DFT results

Formula; System; Theory; Remark; Bonded Ti–H distance [angstrom]; Smallest bonded Ti–Si distance [angstrom]; d_max(Ti–Si) [angstrom]; Ti(surface)-Si(adsorbate) bond distance [angstrom]
bare C54-TiSi2(001); "surface Ti atom (bonded to H and 8 Si, and to Si of the adsorbate; level with the adsorbate-free surface's top heavy atom) beside intact adsorbed SiH2, coverage 0.64 per nm²"; r²SCAN+rVV10; "the thin slab distorts; the surface is metastable, as it has a lower form"; 1.93; 2.55; 3.06; 2.65